Simulation summary

Calculations on SrIrTlH$_6$ (F$\bar{4}$3m, No. 216) with r²SCAN yield a mass density of 6.82 g/cm^3 and a cohesive energy of 3.19 eV atom⁻¹.
With r2SCAN+rVV10, we obtain for TlCo$_3$S$_5$ (C2/m, No. 12) a mass density of 6.07 g/cm^3 and a cohesive energy of 4.13 eV atom⁻¹.
Calculations on MgTiON (P4/nmm, No. 129) with r²SCAN yield a mass density of 4.51 g/cm^3, an energy above the convex hull of competing phases of 36 meV per atom, a cohesive energy of 5.93 eV atom⁻¹ and an electronic density of states at the Fermi level N(E$_F$) of 0.24 per eV per atom.
With r2SCAN+rVV10, we obtain for CaZnC$_4$ (P6/mmm, No. 191) a mass density of 3.04 g/cm^3, an energy above the convex hull of competing phases of 71 meV per atom, a cohesive energy of 5.87 eV atom⁻¹ and an electronic density of states at the Fermi level N(E$_F$) of 0.23 per eV per atom.
Calculations on Y$_2$Po$_2$O$_7$ (Fd$\bar{3}$m, No. 227) with r²SCAN yield a mass density of 7.36 g/cm^3, an energy above the convex hull of competing phases of 101 meV per atom and a cohesive energy of 5.22 eV atom⁻¹.
With r2SCAN+rVV10, we obtain for Ga$_5$O$_6$N (P6$_3$mc, No. 186) a mass density of 5.11 g/cm^3, an energy above the convex hull of competing phases of 116 meV per atom and a cohesive energy of 4.88 eV atom⁻¹.
Calculations on Ta$_3$Zn (P4/nmm, No. 129) with r²SCAN yield a mass density of 14.67 g/cm^3, an energy above the convex hull of competing phases of 144 meV per atom, a cohesive energy of 6.27 eV atom⁻¹ and an electronic density of states at the Fermi level N(E$_F$) of 0.61 per eV per atom.
Calculations on CaCrB4 (Cmmm) with r²SCAN yield a mass density of 3.75 g/cm^3, an energy above the convex hull of competing phases of -5 meV per atom and a cohesive energy of 5.49 eV atom⁻¹.